compound  space group  system  theory  remark  result
Mn<sub>4</sub>OsSi  P2/m  -  r²SCAN  -  volumetric mass density 9.132 g/cm^3; mean NN distance 2.626 Å; mean separation ⟨d⟩ between silicon and its 12 closest neighbors 2.647 Å
La<sub>3</sub>Sb<sub>2</sub>S  P-3m1  -  r²SCAN  -  heat of formation -1.81 eV/atom
Cd<sub>5</sub>HgO<sub>6</sub>  C2/m  -  HISS  doubtful: the average over energy may be far from the value at the Fermi level itself, and can even change the other way  near-Fermi-level density of states (DOS, window half-width ≈ 0.4 eV) 0.005 states/eV per atom
LaZr<sub>7</sub>Si<sub>4</sub>  C2  middle pair  r²SCAN+SOC  -  near-Fermi-level density of states (DOS, window half-width ≈ 0.4 eV) 0.628 states/eV per atom; pair association energy (negative favors association) -0.199 eV
K2NiF4-type barium orthostannate  -  Li replacing Sn, 1 out of 5  HSE  -  theoretical largest E<sub>g</sub> near the Fermi energy 2.993 eV; theoretical energy gap between occupied and unoccupied states 0.000 eV; net spin magnetization integrated over the cell 3 Bohr magnetons; largest atomic spin magnetic moment 0.835 Bohr magnetons
FePd<sub>2</sub>O<sub>6</sub>  -  neutral Fe vacancy in a sheet, cell size N<sub>atoms</sub> = 36  GGA-PBEsol  -  workfunction 7.26 eV
HfZr<sub>7</sub>Au<sub>8</sub>In<sub>4</sub>  Amm2  -  r²SCAN  -  near-Fermi-level density of states (DOS, window half-width ≈ 0.4 eV) 0.552 states/eV per atom; Voigt–Reuss–Hill shear modulus 60.18 GPa; Hill-averaged Young's modulus 157.5 GPa; ΔE<sub>mix</sub> vs. P42/mnm Hf<sub>2</sub>Au<sub>2</sub>In and P42/mnm Zr<sub>2</sub>Au<sub>2</sub>In 0.148 meV/atom; Hill-averaged Poisson ratio 0.309; polycrystalline longitudinal sound velocity 4.316 km/s
SrH<sub>12</sub>O<sub>6</sub>Cl<sub>2</sub>  P321  Br replacing Cl, 1 out of 4  r²SCAN  -  theoretical largest E<sub>g</sub> near the Fermi energy 5.204 eV; theoretical energy gap between occupied and unoccupied states 5.204 eV
Sr2Cu3O5  Cmmm  Ag substituting for Sr, 1 in 8  SOGGA  -  near-Fermi-level density of states (DOS, window half-width ≈ 0.4 eV) 0.321 states/eV per atom
cesium bromodiiodide  Pnma  -  HSE  -  theoretical minimum direct energy gap 3.055 eV
NbMo<sub>4</sub> (1 1 0) surface  I4/m  15.0 Å thick film  GGA-PBEsol  -  specific surface energy 3.42 J m-2
marcasite-type ruthenium dinitride  -  C replacing N, doped with 12.5% carbon  GGA-PBEsol  -  near-Fermi-level density of states (DOS, window half-width ≈ 0.4 eV) 0.386 states/eV per atom
Rb2Ag2HfTe4  C222  -  r²SCAN  -  V/N 35.5 Å3/atom
ScSCl  Pmmn  2D sheet, thickness 1 layer  TASK  -  valence band maximum below the vacuum level 7.24 eV
Rb2OsCl4Br2  I4/mmm  (101) surface, 11.6 Å film  r²SCAN  -  mean NN distance 2.630 Å; separation of the film's two opposite outermost atomic planes 8.994 Å; min. internuclear distance 2.336 Å
LaCuAlSi<sub>2</sub> (1 0 0) surface  I-4m2  4.1 Å thick film  r²SCAN  -  specific surface energy 1.20 J m-2
Sc<sub>2</sub>V<sub>2</sub>Ge<sub>2</sub>N  I4/mmm  -  HSE  doubtful: the cell's symmetry or starting geometry may have kept it from a lower structure  near-Fermi-level density of states (DOS, window half-width ≈ 0.4 eV) 0.621 states/eV per atom
YNi2Sb2  P4/nmm  (100) surface, 8.7 Å film  GGA-PBEsol  -  near-Fermi-level density of states (DOS, window half-width ≈ 0.2 eV) 0.568 states/eV per atom
Zn<sub>6</sub>S<sub>2</sub>Se<sub>3</sub>Te  Cm  Sb replacing Se (site 2 of 3), 1 out of 9  r²SCAN+D3(BJ)  -  energy of substitution 2.76 eV
RhZn<sub>2</sub>Ga (0001) surface  P6<sub>3</sub>/mmc  4.0 Å thick film  DFT-LDA  doubtful  near-Fermi-level density of states (DOS, window half-width ≈ 0.2 eV) 0.550 states/eV per atom
Ag<sub>2</sub>Cu<sub>3</sub> (1 0 0) surface  P4/nmm  11.5 Å thick film  HSE  -  theoretical electronic band gap 0.00 eV
Ti<sub>5</sub>WGe<sub>2</sub>Si<sub>2</sub>  Cmmm  -  HSE  -  near-Fermi-level density of states (DOS, window half-width ≈ 0.2 eV) 0.505 states/eV per atom
Cu<sub>3</sub>Sc<sub>2</sub>InO<sub>6</sub>  C2/m  -  HSE  -  theoretical electronic band gap 3.19 eV
Ca<sub>3</sub>Cu<sub>7</sub>Zn<sub>2</sub>  C2/m  neutral Cu vacancy (7-fold site), cell size N<sub>atoms</sub> = 36  r²SCAN  -  near-Fermi-level density of states (DOS, window half-width ≈ 0.4 eV) 0.443 states/eV per atom